Formula	Symmetry	System	Functional	Remark	Result
Zr2Si	I4/mcm	0.2 at.% excess Si	r²SCAN + transition-state theory with r²SCAN vibrations	this method missed its lab check on diffusion in compounds; a lower path may exist	activation energy for net-transport (non-tracer) diffusion of Si along the c axis at 300 °C 2.74 eV; log₁₀ of the c-axis Si diffusivity for net mass transport (not the tracer diffusivity) in cm²/s at 100 °C -39.6; log₁₀ of the c-axis Si diffusivity for net mass transport (not the tracer diffusivity) in cm²/s at 300 °C -26.7; log₁₀ of the c-axis Si diffusivity for net mass transport (not the tracer diffusivity) in cm²/s at 400 °C -23.1; Arrhenius pre-exponential term for net Si transport diffusivity along [001], not tracer diffusivity 0.003 cm²/s; activation volume for net-transport (non-tracer) diffusion of Si along the c axis 0.27 atomic volumes
Mo5Si3	I4/mcm	off-stoichiometric, +0.2 at.% Mo	r²SCAN + transition-state theory with r²SCAN vibrations	this method missed its lab check on diffusion in compounds; a lower path may exist	activation energy for net-transport (non-tracer) diffusion of Si along the c axis at 300 °C 1.80 eV; log₁₀ of the c-axis Si diffusivity for net mass transport (not the tracer diffusivity) in cm²/s at 100 °C -28.0; log₁₀ of the c-axis Si diffusivity for net mass transport (not the tracer diffusivity) in cm²/s at 300 °C -19.6; log₁₀ of the c-axis Si diffusivity for net mass transport (not the tracer diffusivity) in cm²/s at 400 °C -17.2; Arrhenius pre-exponential term for net Si transport diffusivity along [001], not tracer diffusivity 0.0002 cm²/s; activation volume for net-transport (non-tracer) diffusion of Si along the c axis 0.58 atomic volumes
Rh2Si	Pnma	stoichiometric crystal	RPBE + transition-state theory with r²SCAN vibrations	the same calculation in r2SCAN missed its lab check on diffusion in compounds; a lower path may exist	activation energy for net-transport (non-tracer) diffusion of Si along the c axis at 300 °C 3.76 eV; log₁₀ of the c-axis Si diffusivity for net mass transport (not the tracer diffusivity) in cm²/s at 100 °C -51.1; log₁₀ of the c-axis Si diffusivity for net mass transport (not the tracer diffusivity) in cm²/s at 300 °C -33.4; log₁₀ of the c-axis Si diffusivity for net mass transport (not the tracer diffusivity) in cm²/s at 400 °C -28.4
Ta2Si	I4/mcm	stoichiometric composition	PBEsol + transition-state theory with r²SCAN vibrations	the same calculation in r2SCAN missed its lab check on diffusion in compounds; a lower path may exist	local Arrhenius slope −kB ∂ln D/∂(1/T) at 300 °C for net-transport, non-tracer D of Si within the basal plane 6.51 eV; log10 of the mass-transport (not tracer) diffusion coefficient of Si in cm²/s at 100 °C in the basal plane -87.1; log10 of the mass-transport (not tracer) diffusion coefficient of Si in cm²/s at 300 °C in the basal plane -56.4; log10 of the mass-transport (not tracer) diffusion coefficient of Si in cm²/s at 400 °C in the basal plane -47.9
RhSi	Pnma	off-stoichiometric, +0.2 at.% Si	PBEsol + transition-state theory with r²SCAN vibrations	the same calculation in r2SCAN missed its lab check on diffusion in compounds; a lower path may exist	local Arrhenius slope at 300 °C, as an activation energy, of the net-transport (not tracer) diffusivity of Si in the a direction 3.04 eV; base-10 logarithm of the net-transport diffusion coefficient of silicon along [100], as distinct from its tracer value, in cm²/s at 100 °C -43.3; base-10 logarithm of the net-transport diffusion coefficient of silicon along [100], as distinct from its tracer value, in cm²/s at 300 °C -29.0; base-10 logarithm of the net-transport diffusion coefficient of silicon along [100], as distinct from its tracer value, in cm²/s at 400 °C -25.0
HfSi2	Cmcm	stoichiometric crystal	RPBE + transition-state theory with r²SCAN vibrations	the same calculation in r2SCAN missed its lab check on diffusion in compounds; a lower path may exist	activation energy for net-transport (non-tracer) diffusion of Si along the c axis at 300 °C 0.89 eV; log₁₀ of the c-axis Si diffusivity for net mass transport (not the tracer diffusivity) in cm²/s at 100 °C -15.1; log₁₀ of the c-axis Si diffusivity for net mass transport (not the tracer diffusivity) in cm²/s at 300 °C -10.9; log₁₀ of the c-axis Si diffusivity for net mass transport (not the tracer diffusivity) in cm²/s at 400 °C -9.8
TaSi2	P6222	0.2 at.% excess Ta	PBEsol + transition-state theory with r²SCAN vibrations	the same calculation in r2SCAN missed its lab check on diffusion in compounds; a lower path may exist	activation energy for net-transport (non-tracer) diffusion of Si along the c axis at 300 °C 1.66 eV; log₁₀ of the c-axis Si diffusivity for net mass transport (not the tracer diffusivity) in cm²/s at 100 °C -26.7; log₁₀ of the c-axis Si diffusivity for net mass transport (not the tracer diffusivity) in cm²/s at 300 °C -18.9; log₁₀ of the c-axis Si diffusivity for net mass transport (not the tracer diffusivity) in cm²/s at 400 °C -16.7
TiSi	Pnma	off-stoichiometric, +0.2 at.% Ti	r²SCAN + transition-state theory with r²SCAN vibrations	this method missed its lab check on diffusion in compounds; leaves out a mechanism that could be faster; a lower path may exist; uses lower magnetic states in which it wasn't relaxed	activation energy for net-transport (non-tracer) diffusion of Si along the c axis at 300 °C 3.09 eV; log₁₀ of the c-axis Si diffusivity for net mass transport (not the tracer diffusivity) in cm²/s at 100 °C -45.2; log₁₀ of the c-axis Si diffusivity for net mass transport (not the tracer diffusivity) in cm²/s at 300 °C -30.5; log₁₀ of the c-axis Si diffusivity for net mass transport (not the tracer diffusivity) in cm²/s at 400 °C -26.5; Arrhenius pre-exponential term for net Si transport diffusivity along [001], not tracer diffusivity 0.0005 cm²/s; activation volume for net-transport (non-tracer) diffusion of Si along the c axis 0.70 atomic volumes
NiSi	Pnma	0.2 at.% excess Ni	PBEsol + transition-state theory with r²SCAN vibrations	the same calculation in r2SCAN missed its lab check on diffusion in compounds; a lower path may exist	-d ln D/d(1/kBT) at 300 °C, D being the net-transport (not tracer) diffusivity of Si along b 1.62 eV; log10 D_Si (cm²/s) at 100 °C, ∥ b, net transport, not tracer -25.5; log10 D_Si (cm²/s) at 300 °C, ∥ b, net transport, not tracer -18.1; log10 D_Si (cm²/s) at 400 °C, ∥ b, net transport, not tracer -16.0
Ru2Si	Pnma	stoichiometric composition	PBEsol + transition-state theory with r²SCAN vibrations	the same calculation in r2SCAN missed its lab check on diffusion in compounds; a lower path may exist	-d ln D/d(1/kBT) at 300 °C, D being the net-transport (not tracer) diffusivity of Si along b 3.96 eV; log10 D_Si (cm²/s) at 100 °C, ∥ b, net transport, not tracer -53.6; log10 D_Si (cm²/s) at 300 °C, ∥ b, net transport, not tracer -35.0; log10 D_Si (cm²/s) at 400 °C, ∥ b, net transport, not tracer -29.8
Ti5Si3	P63/mcm	off-stoichiometric, +0.2 at.% Si	r²SCAN + transition-state theory with r²SCAN vibrations	this method missed its lab check on diffusion in compounds; uses lower magnetic states in which it wasn't relaxed; a lower path may exist	activation energy for net-transport (non-tracer) diffusion of Si along the c axis at 300 °C 2.52 eV; log₁₀ of the c-axis Si diffusivity for net mass transport (not the tracer diffusivity) in cm²/s at 100 °C -36.3; log₁₀ of the c-axis Si diffusivity for net mass transport (not the tracer diffusivity) in cm²/s at 300 °C -24.4; log₁₀ of the c-axis Si diffusivity for net mass transport (not the tracer diffusivity) in cm²/s at 400 °C -21.1; Arrhenius pre-exponential term for net Si transport diffusivity along [001], not tracer diffusivity 0.005 cm²/s; activation volume for net-transport (non-tracer) diffusion of Si along the c axis 0.25 atomic volumes
NbSi2	P6222	off-stoichiometric, +0.2 at.% Nb	RPBE + transition-state theory with r²SCAN vibrations	the same calculation in r2SCAN missed its lab check on diffusion in compounds; a lower path may exist	activation energy for net-transport (non-tracer) diffusion of Si along the c axis at 300 °C 1.60 eV; log₁₀ of the c-axis Si diffusivity for net mass transport (not the tracer diffusivity) in cm²/s at 100 °C -25.8; log₁₀ of the c-axis Si diffusivity for net mass transport (not the tracer diffusivity) in cm²/s at 300 °C -18.2; log₁₀ of the c-axis Si diffusivity for net mass transport (not the tracer diffusivity) in cm²/s at 400 °C -16.1